DFT results

Compound	Symmetry	System	Method	Result
W3Mo3Pt2	P-4m2	+2.4% biaxial strain in the (001) plane, other dimensions held	r2SCAN	average nearest-neighbour interatomic distance 2.832 Å; shortest Mo–neighbor distance in the first coordination shell 2.831 Å; longest Mo bond length in the first coordination shell 2.874 Å
Fe3 Ru1 Ti4	I4/mmm, #139	-2.25% biaxial strain in the (001) plane, other dimensions held	r2SCAN	average nearest-neighbour interatomic distance 2.530 Å; shortest Fe–neighbor distance in the first coordination shell 2.518 Å; longest Fe bond length in the first coordination shell 2.557 Å
As1 Au4 Bi2 P1 Sr4	P3m1, #156	on the lattice of Sr4Ag4AsPBi2	r2SCAN	average nearest-neighbour interatomic distance 2.938 Å; average of the 3 shortest interatomic distances from the Au site 2.721 Å
Al1 Ga1 In1 Ir2 Pd1 Ta3	Pm, #6	+1.5% uniaxial strain along [001], other dimensions held	r2SCAN	average nearest-neighbour interatomic distance 2.673 Å; shortest In–neighbor distance in the first coordination shell 2.715 Å; longest In bond length in the first coordination shell 3.039 Å
alpha-N	Pa-3, #205	at 0.5 GPa	HSE06+D3	average nearest-neighbour interatomic distance 1.101 Å; shortest N–neighbor distance in the first coordination shell 1.101 Å; longest N bond length in the first coordination shell 1.101 Å
AgCuO2	P21/c	+1.8% shear strain between [100] and [010]	r2SCAN	average nearest-neighbour interatomic distance 1.932 Å; shortest Cu–neighbor distance in the first coordination shell 1.860 Å; longest Cu bond length in the first coordination shell 1.871 Å
w-InN	-	+3% shear strain between [11-20] and [1-100]	r2SCAN	average nearest-neighbour interatomic distance 2.159 Å; shortest N–neighbor distance in the first coordination shell 2.159 Å; longest N bond length in the first coordination shell 2.171 Å
Co3 Si1	Fm-3m, #225	on the lattice of Ru3Si	PBEsol	average nearest-neighbour interatomic distance 2.582 Å; average of the 8 shortest interatomic distances from the Co site 2.582 Å
Pb1 S1 Se3 Zn3	Pmm2, #25	+1.5% uniaxial strain along [010], other dimensions held	HSE06	average nearest-neighbour interatomic distance 2.515 Å; shortest Zn–neighbor distance in the first coordination shell 2.412 Å; longest Zn bond length in the first coordination shell 2.727 Å
C4 Hf1 Mo1 Ti2	C2/m, #12	on the lattice of Ti2VMoC4	r2SCAN	average nearest-neighbour interatomic distance 2.119 Å; average of the 6 shortest interatomic distances from the Hf site 2.189 Å
Ge1 S1 Se1	P2/m, #10	on the lattice of PbSeS	r2SCAN	average nearest-neighbour interatomic distance 2.496 Å; average of the 6 shortest interatomic distances from the Ge site 3.032 Å
Mn3 Ta1 Zr2	P4/mmm, #123	+1.6% uniaxial strain along [001], other dimensions held	PBEsol	average nearest-neighbour interatomic distance 2.676 Å; shortest Zr–neighbor distance in the first coordination shell 2.716 Å; longest Zr bond length in the first coordination shell 2.756 Å
Al1 As3 B1 Ga1	Cm, #8	on the lattice of GaAlBP3	r2SCAN	average nearest-neighbour interatomic distance 2.130 Å
Ge1 Lu1	Cmcm, #63	on the lattice of YGe	r2SCAN	average nearest-neighbour interatomic distance 2.849 Å; average of the 7 shortest interatomic distances from the Lu site 3.035 Å
NbPt	P2/m	on the lattice of NbRh	r2SCAN	average nearest-neighbour interatomic distance 2.771 Å; average of the 12 shortest interatomic distances from the Pt site 2.809 Å
Cd2 Se3 Te2 Zn3	Cm, #8	on the lattice of Mg2Zn3Se3Te2	HSE06	average nearest-neighbour interatomic distance 2.521 Å; average of the 4 shortest interatomic distances from the Cd site 2.689 Å
Mg3 S5 Se1 Zn3	P1, #1	+2.4% uniaxial strain along [100], other dimensions held	HSE06	average nearest-neighbour interatomic distance 2.403 Å; shortest Mg–neighbor distance in the first coordination shell 2.446 Å; longest Mg bond length in the first coordination shell 2.589 Å
Ag1 Cu5 Ni2	Pmm2, #25	-3% uniaxial strain along [100], other dimensions held	r2SCAN	average nearest-neighbour interatomic distance 2.478 Å; shortest Ag–neighbor distance in the first coordination shell 2.521 Å; longest Ag bond length in the first coordination shell 2.788 Å
Sc6In2CN	P4/mmm	+1.5% shear strain between [110] and [001]	r2SCAN	average nearest-neighbour interatomic distance 2.431 Å; shortest C–neighbor distance in the first coordination shell 2.253 Å; longest C bond length in the first coordination shell 2.265 Å
Br1 F6 Rb1	R-3m, #166	on the lattice of CsBrF6	PBEsol	average nearest-neighbour interatomic distance 2.058 Å
ordered Sn1.25Si0.75Pb	P3m1, #156	on the lattice of Sn5Ge4Si3	r2SCAN	average nearest-neighbour interatomic distance 2.551 Å; average of the 4 shortest interatomic distances from the Pb site 2.636 Å
C12H12N2Te2	P-1	+2.4% uniaxial strain along [001], other dimensions held	r²SCAN+D3(BJ)	average nearest-neighbour interatomic distance 1.218 Å; shortest H–neighbor distance in the first coordination shell 1.082 Å; longest H bond length in the first coordination shell 1.095 Å
Ru4 W1	I4/m, #87	on the lattice of WAl4	r2SCAN	average nearest-neighbour interatomic distance 2.664 Å; average of the 12 shortest interatomic distances from the Ru site 2.792 Å
Ba1 La2 O4	Cmcm, #63	+1.5% uniaxial strain along [100], other dimensions held	r2SCAN	average nearest-neighbour interatomic distance 2.450 Å; shortest La–neighbor distance in the first coordination shell 2.365 Å; longest La bond length in the first coordination shell 2.583 Å
K2 Mg1 P2 Rb2	R-3m, #166	on the lattice of Rb2K2CdP2	PBEsol	average nearest-neighbour interatomic distance 2.909 Å; average of the 2 shortest interatomic distances from the Mg site 2.385 Å
In1 La3 N2	P63/mmc, #194	on the lattice of Y3InN2	r2SCAN	average nearest-neighbour interatomic distance 2.553 Å; average distance from the La site to the atoms in its nearest-neighbour shell 2.471 Å
C22H14N2O2S	C2/c, #15	+1.6% biaxial strain in the (100) plane, other dimensions held	r²SCAN+D3(BJ)	average nearest-neighbour interatomic distance 1.175 Å; shortest O–neighbor distance in the first coordination shell 1.434 Å; longest O bond length in the first coordination shell 1.434 Å
I6 Pb1 Pd1	R-3m, #166	+1.5% biaxial strain in the (0001) plane, other dimensions held	r2SCAN	average nearest-neighbour interatomic distance 2.802 Å; shortest I–neighbor distance in the first coordination shell 2.740 Å; longest I bond length in the first coordination shell 2.740 Å
Hf3ZrFe4	P4/mmm	+1.12% shear strain between [110] and [001]	r2SCAN	average nearest-neighbour interatomic distance 2.688 Å; shortest Zr–neighbor distance in the first coordination shell 2.709 Å; longest Zr bond length in the first coordination shell 2.741 Å
MgSnZnSe3	P3m1	on the lattice of CdSnZnSe3	PBEsol	average nearest-neighbour interatomic distance 2.762 Å; average of the 6 shortest interatomic distances from the Mg site 2.768 Å
Ga1 In7 P5 Sb3	R3m, #160	+1.5% biaxial strain in the (0001) plane, other dimensions held	r2SCAN	average nearest-neighbour interatomic distance 2.591 Å; shortest Ga–neighbor distance in the first coordination shell 2.376 Å; longest Ga bond length in the first coordination shell 2.676 Å
Hf2 S10 Sn1 V2	P-3m1, #164	on the lattice of Hf2SnV2Se10	r²SCAN+rVV10	average nearest-neighbour interatomic distance 2.518 Å; average of the 3 shortest interatomic distances from the S site 2.519 Å